Within r2SCAN+rVV10, monoclinic Rb₅N₂I₄ in P2/m is found to have a Bader partial charge averaged over Rb sites of 0.82 e, a Bader partial charge averaged over N sites of -0.41 e and a Bader partial charge averaged over I sites of -0.82 e.
Within r2SCAN+rVV10, trigonal Sb₃SeI₄Cl₃ in P3m1 is found to have a Bader partial charge averaged over Sb sites of 1.25 e, a Bader partial charge averaged over Se sites of -0.60 e, a Bader partial charge averaged over I sites of -0.35 e and a Bader partial charge averaged over Cl sites of -0.58 e.